tetragonal ordered Zr0.5Ti0.5Ir3 (#123) by PBEsol+DMFT -> largest persistent d-electron local moment in the paramagnet 0.014 μ_B, largest equal-time local magnetic moment of any d shell 1.558 μ_B, mass enhancement m*/m 1.011
MAX-phase GaV2C, (0001) biaxial strain, ε = +3% by PBEsol+DMFT -> largest persistent d-electron local moment in the paramagnet 0.159 μ_B, largest equal-time local magnetic moment of any d shell 1.806 μ_B, mass enhancement m*/m 1.218